First-principles data

Within r2SCAN, Ca2Au2InGa3 (space group Cm, #8) is found to have an elastic constant (C46) of 0.1 GPa.

Within r2SCAN, Sc3PdAu2In3 (space group P-62m, #189) is found to have a field gradient Vzz (Sc) of -0.90 ×10²¹ V/m², a field gradient's asymmetry (Sc) of 0.75, a quadrupole coupling size (Sc) of 4.80 MHz, a highest NQR line (Sc) of 0.966 MHz, a field gradient Vzz (Pd) of 7.52 ×10²¹ V/m² and a field gradient's asymmetry (Pd) of 0.00.

Sc8P3NSe3 (space group R-3m) was studied in r2SCAN, where its absorption of a small sphere in water (400 to 700 nm) equals 15 μm²/μm³ and its absorption of a small sphere in water (700 to 1350 nm) equals 13 μm²/μm³.

NaLiCO3 (space group P-6, #174) was studied in HSE06, where its theoretical band gap equals 6.54 eV.

Pt3Ga2Bi (space group Cmcm, #63) was studied in r2SCAN, where its electrons per atom (filled shells, Bi 6s) equals 1.8, its band centre from the Fermi level (filled shells, Bi 6s) equals -11.20 eV, its electrons per atom (filled shells, Bi 6p) equals 2.9 and its band centre from the Fermi level (filled shells, Bi 6p) equals -4.03 eV.

MnScInSe3 (space group P21/m, #11) was studied in r²SCAN+rVV10, where its nearest neighbours (Mn–Se) equals 2.48 Å, its nearest neighbours (Sc–Se) equals 2.65 Å and its nearest neighbours (In–Se) equals 3.07 Å.

C16H13N3O (space group Pc, #7) was studied in r²SCAN+rVV10, where its electron density of states mass equals 3.1 m_e, its effective density of conduction states at 300 K equals 1.4e+20 per cm³, its distance to the next conduction band equals 0.00 eV, its hole mass equals 13 m_e, its hole density of states mass equals 8.4 m_e and its effective density of valence states at 300 K equals 6.1e+20 per cm³.

Within r2SCAN, Y3Sc4Pd4 (space group Immm) is found to have a states at the Fermi level per eV per atom of its element (Y 4d) of 1.19, a states at the Fermi level per eV per atom of its element (Sc 3d) of 1.06 and a states at the Fermi level per eV per atom of its element (Pd 4d) of 0.12.

Nb2VRu3 (space group P4/mmm, #123) was studied in r2SCAN, where its mean interband ε2 from 800 to 2500 nm equals 47.

Within r2SCAN, Ba2CaMg3Sn4 (space group P-4m2, #115) is found to have a unscreened plasma energy of free electrons of 3.56 eV, a least unscreened plasma energy over polarisations of 0.47 eV, a lowest plasmon of 10.89 eV, a sunlight absorbed by an opaque piece of 50 %, a daylight through a 10 nm film of 25 % and a width of hyperbolic range of 0.80 eV.

NaAgSnSe3 (space group P21/m, #11) was studied in r²SCAN+rVV10, where its field gradient Vzz (Sn) equals -7.13 ×10²¹ V/m² and its field gradient's asymmetry (Sn) equals 0.51.

Within r2SCAN, Pu2O3 (space group P-3m1) is found to have a sizes of spin moments (with spin-orbit coupling, Pu) of 4.15 μB and a net spin moment (with spin-orbit coupling) of 9.70 μB per formula unit.

Within r²SCAN+U, Cu3TiO4 (space group P2/m, #10) is found to have a nearest neighbours (Cu–O) of 1.79 Å and a nearest neighbours (Ti–O) of 1.94 Å.

PrCoAl4 (space group Pmma, #51) was studied in r2SCAN, where its absorption of a small sphere in water (400 to 700 nm) equals 11 μm²/μm³ and its absorption of a small sphere in water (700 to 1350 nm) equals 3.1 μm²/μm³.

K2YNb6Cl18 (space group R-3, #148) was studied in r2SCAN, where its magnetisation equals 0.018 T.

Ca2TaIr3 (space group P63/mmc, #194) was studied in r2SCAN, where its states at Fermi level with spin-orbit coupling equals 0.56 per eV per atom and its cohesive energy with spin-orbit coupling equals 5.76 eV/atom.

Within r2SCAN, NiRh4ZnGa2 (space group P4/mmm, #123) is found to have a unscreened plasma energy of free electrons of 4.38 eV, a least unscreened plasma energy over polarisations of 4.26 eV, a lowest plasmon of 19.30 eV, a plasmonic quality −ε1/ε2 at 633 nm of 0.07, a sunlight absorbed by an opaque piece of 41 % and a daylight through a 10 nm film of 20 %.

Within r²SCAN shifted to the HSE06 gap, LiSrSbS3 (space group P21/c, #14) is found to have a refractive index at 589 nm (at 33° from a) of 2.50, a refractive index at 589 nm (at 34° from c) of 2.69 and a refractive index at 589 nm (along b) of 2.71.

Within r²SCAN shifted to the HSE06 gap, MgSnTeO6 (space group P321, #150) is found to have a refractive index at long wavelengths of 1.86, an electronic permittivity of 3.48, a refractive index at 589 nm of 1.89, a birefringence at long wavelengths of 0.050, a birefringence at 589 nm of 0.051 and a Abbe number of 42.

HfNiGa4 (space group Cmcm, #63) was studied in r2SCAN, where its field gradient Vzz (Hf) equals 15.5 ×10²¹ V/m², its field gradient's asymmetry (Hf) equals 0.80, its quadrupole coupling size (Hf) equals 1263 MHz, its highest NQR line (Hf) equals 252 MHz, its field gradient Vzz (Ni) equals -1.65 ×10²¹ V/m² and its field gradient's asymmetry (Ni) equals 0.14.

Cs2LiScAs2 (space group Ibam) was studied in r²SCAN+rVV10, where its electron mass (along c) equals 0.43 m_e, its electron mass (along a) equals 0.75 m_e and its electron mass (along b) equals 1.1 m_e.

CoNi5Pd12 (space group Cmmm) was studied in r2SCAN, where its magnetic moment equals 0.61 μB/atom.

LiAgCaBr4 (space group Imma) was studied in r²SCAN+rVV10, where its electron effective mass equals 0.36 m_e.

YSc2Zn3 (space group P4/mmm) was studied in r2SCAN, where its interband ε2 (0.5 eV) equals 14, its interband ε2 (0.75 eV) equals 7.0, its interband ε2 (1 eV) equals 8.0, its interband ε2 (1.25 eV) equals 18, its interband ε2 (1.5 eV) equals 21 and its interband ε2 (2 eV) equals 18.